With MACE-MPA-0 (machine-learned potential), we obtain for K₂RuCl₃Br₃ (R3m) an E$_{f}$ of -1.22 eV atom⁻¹.
Calculations on ordered In$_{0.75}$Ga$_{0.25}$Te$_{0.5}$Se$_{0.5}$ (F222) with PBE yield an E$_{f}$ of -0.32 eV atom⁻¹.
Calculations on Fe4Ti2Mn2Ge7 (I4/mmm) with PBE yield an E$_{f}$ of -0.23 eV atom⁻¹.
With PET-OMat-S+D3(BJ) (machine-learned potential), we obtain for MgZnNBr (R3m) an E$_{f}$ of -0.73 eV atom⁻¹.
Calculations on ordered In$_{0.25}$Ga$_{0.75}$As (P3m1) with PET-MAD-S 1.6 (machine-learned potential) yield an E$_{f}$ of -0.39 eV atom⁻¹.
Calculations on ordered Cd$_{0.25}$Zn$_{0.75}$S$_{0.75}$Se$_{0.25}$ (Pm) with PET-MAD-S 1.6 (machine-learned potential) yield an E$_{f}$ of -0.93 eV atom⁻¹.
Calculations on AsP$_{2}$ (C2/m) with PET-OMat-S (machine-learned potential) (remark: doubtful: it includes the strain energy of another functional's geometry) yield an E$_{f}$ of 0.18 eV atom⁻¹.
Calculations on Sr2HfSnO6 (P4/mmm) (started as P4/mmm) with MACE-MPA-0 (machine-learned potential) yield an E$_{f}$ of -2.93 eV atom⁻¹.